ωB97M-V//ωB97X-D3(BJ) gives the gas-phase ligand exchange Hf(N(CH3)2)3Cp + SiH2Cl2 → Hf(N(CH3)2)2CpCl + SiH2ClN(CH3)2 (remark: not checked against measurements) an enthalpy barrier at 298 K with respect to the free reactants on the singlet potential energy surface of -4.4 kJ mol⁻¹.
r2SCAN+rVV10 predicts that a cluster of 2 Au atoms on Mo(110) precovered with 0.5 ML of O at threefold sites in a (2×1) pattern (energetically best mounded or standing shape) has a closest Au···Au contact within the cluster of 2.50 Å, a minimum distance to surface Mo atoms of 2.68 Å, a sum of the Bader charges of the cluster atoms of -0.50 e, a Σm_Hirshfeld over the cluster atoms (spin only) of 0.0 μ_B and an adhesion energy of the cluster to the support, without cluster relaxation energy (positive = attractive) of 2.92 eV.
r2SCAN+rVV10 predicts that the reaction O-H* + BCl3 → O-BCl2* + HCl (first ligand exchange) on hydroxylated HfO2(001) of the monoclinic phase, with 7.6 bridging OH groups per nm² (1.06 nm² supercell) has a change in outward dipole moment per cell from the pre-reaction to the post-reaction surface (any gaseous product removed) of -0.43 e Å.
r2SCAN+rVV10 predicts that Ru substituting for Al at the coincidence interface of Al-terminated θ-CuAl2(001) with two sheets of graphene (substitutional solute, most compressed Al site, 1.08 nm² of interface per solute atom, 3:20 commensurate surface cells, in-plane rotation 15°, graphene strained 3.5% and -0.4%) (remark: not checked against measurements; an idealized interface, with no sites tried inside the graphene) has an energy change on moving the solute from a substitutional site in bulk CuAl2 to the segregation site of -0.11 eV.
HSE06 predicts that the Fe_Ga-P_N complex in gallium nitride (GaN) (charge +1, spin 2, about C3v symmetry, nucleus: N with 1 Fe at 1.91 Å and 3 Ga at 1.96 to 1.98 Å, 1.91 Å from the atom with the most spin, mean of 3 alike) (remark: may be spin-contaminated) has a smallest-magnitude principal value of the ¹⁴N hyperfine tensor of 2.69 MHz, an intermediate-magnitude principal value of the ¹⁴N hyperfine tensor of 3.52 MHz, an A(¹⁴N) principal value (largest in magnitude) of 5.63 MHz and a core contribution to A_iso(¹⁴N) of -1.46 MHz.
LDA gives polar orthorhombic (Pca21) HfO2 with Ca on 3.12% of the cation sites and Ta on 6.25% of the cation sites (stress-free, one quasi-random Hf29Ta2CaO64 cell, uniform polarization reversal with the polar and spacer layers swapping roles) (remark: the same calculation in r2SCAN+rVV10 missed its lab check; another path to the same state is lower; real films switch at far lower fields) an intrinsic coercive field from max. dE/dP along the path, forward switching of 18.9 MV/cm and a backward-switching intrinsic E_c, from the steepest gradient of the energy–polarization path of 18.7 MV/cm.
r2SCAN+rVV10 gives the etch step (*N)2(*NH)Hf(NH2) + HF(g) → (*N)2(*NH)HfF + NH3(g) (HF replacing NH2; Hf in place of the reacting Si atom; the site also has a dative bond to *NH) on NH2/NH-terminated β-Si3N4(0001) (6.0 NH2/nm², 6.0 NH/nm²) (1.50 nm² surface cell) a slab HOMO energy vs. vacuum before the reaction step of -4.28 eV, an E_LUMO (slab, before reaction, vs. vacuum) of -0.64 eV, a highest occupied orbital energy ε_HOMO of the slab relative to E_vac (post-step, any volatile product removed) of -4.54 eV and a lowest unoccupied energy level of the slab relative to vacuum after the reaction step and removal of any gaseous product of -0.71 eV.
r2SCAN gives cleavage along a (111) plane doped with Ag at Ir sites in iridium (Ir) [Fm-3m] (3.91 Ag atoms/nm² (1 per 4 primitive surface cells), charge-neutral supercell, cleaved between atomic layers 2.22 Å apart) an unrelaxed separation energy at an opening displacement of 0.25 Å of 0.486 J/m^2, an unrelaxed separation energy at an opening displacement of 0.45 Å of 1.195 J/m^2, an unrelaxed separation energy at an opening displacement of 0.65 Å of 1.914 J/m^2, an unrelaxed separation energy at an opening displacement of 0.9 Å of 2.681 J/m^2, an unrelaxed separation energy at an opening displacement of 1.4 Å of 3.680 J/m^2 and an unrelaxed separation energy at an opening displacement of 2.2 Å of 4.332 J/m^2.
HSE06 on r2SCAN+rVV10 geometries gives a parallel bilayer of WSi2N4 in AbBcBbA BcCaCcB stacking (under a vertical pressure of 8 GPa, sites lettered from the bottom, anions in capitals) (remark: not checked against measurements) an interlayer electrostatic potential difference (top minus bottom, averaged over each layer's atoms) of 329.0 mV.
PBE0-D3(BJ)/SMD//B3LYP-D4 with no outer waters predicts that the association equilibrium [Ag(C2O4)(H2O)2]⁻ + C2O4²⁻ ⇌ [Ag(C2O4)2]³⁻ + 2 H2O in water (ligand, in any protonation state: oxalate) (remark: the same calculation in ωB97M-V/SMD missed its lab check; the method's mean absolute error on like measurements is 10.0 log units) has a log10 of the complex formation constant at 25 °C of 4.1.
HSE06 ΔSCF on r2SCAN geometries gives an In atom (with a share of the trapped electrons; neighbours O at 2.08, 2.13 and 2.18 Å; nearest metal In at 2.95 Å; 4.0 Å from the defect) at an O vacancy holding one H (charge -1; as H on metal; the missing O was bonded to 2 In, 1 Ga and 1 Zn; nearest metals Ga at 1.9 Å, Zn at 2.1 Å, In at 2.2 Å, In at 2.4 Å and In at 3.6 Å) in amorphous In-Ga-Zn-O (In:Ga:Zn = 3:2:1) (remark: not checked against measurements; a learned potential made the glass; it may ionize in a larger cell; metals trap two of the electrons, and in HSE06 such forms are almost never as stable as charge +1; without the cell's charged background, about 0.2 eV higher per unit of positive charge) an In 3d core-level shift (CLS) from the mean In binding energy in the pristine film of -0.92 eV.
r2SCAN+rVV10 gives a 5-atom Mg cluster on the bare, p(2×2)-reconstructed Ge(100) surface with buckled dimers (before reaction with the surface) (remark: this method missed its lab check; an atom lies within the surface; may include a change of the surface itself; a larger cell may hold a lower, longer shape; the flat form isn't level) a heaped or upright form energy, taken relative to the flat-lying form of 0.80 eV.